Calculated properties

formula, space group, theory, remark, result
AlPt2Y, P6_3/mmc, PET-MAD-S 1.6 (machine-learned potential), -, bulk modulus 118 GPa
Al4Fe3Ru, P4/mmm, LDA, doubtful: it includes the strain energy of another functional's geometry, formation energy per atom -0.48 eV atom⁻¹